Compound	Symmetry	Theory	Hole mass (in the ab plane) [m_e]
CeHBrCl	P6$_3$mc	r2SCAN+rVV10	20